Simulation summary

Calculations on a CsCl-type LiPd(310) slab [Pm3̄m] with r2SCAN yield a vacuum work function of 3.6 eV. Calculations on a BaTh₂Pt₃(010) slab [Cmcm] with PBE yield a vacuum work function of 2.1 eV. With r2SCAN, we obtain for a BaPr₃Ni₄(001) slab [P2₁/m] (no spin) a vacuum work function of 2.1 eV. With r2SCAN, we obtain for a ScCu₂(103) slab [I4/mmm] a vacuum work function of 3.9 eV. Calculations on the (10-12) surface of BaAuGe [P63/mmc] with PBE yield a vacuum work function of 3.3 eV. Calculations on an AuGa₂(100) slab [Fm3̄m] with PBE yield a vacuum work function of 4.5 eV. With r2SCAN, we obtain for the (100) surface of CaNi4In [F-43m] a vacuum work function of 2.9 eV. With r2SCAN, we obtain for a CaPd₂Si₂(103) slab [I4/mmm] a vacuum work function of 3.9 eV.